{"formula": "clean (0001) surface of cobalt", "case": "surface Co atom (bonded to H and 9 Co, and to Si of the adsorbate; 0.1 Å above the adsorbate-free surface's top heavy atom; one of 3 alike) beside reacted SiH3(NiPr2) (split into C6H15NSi (on Co) and 2 × H (on Co)), areal coverage of 1.19 per square nanometer", "xc": "r2SCAN+rVV10", "remark": "other products may be lower", "bond length Co-H [Å]": 1.66, "shortest bond length Co-Co [Å]": 2.43, "longest bond length Co-Co [Å]": 2.60, "bond length Co-Si (to the adsorbate) [Å]": 2.20}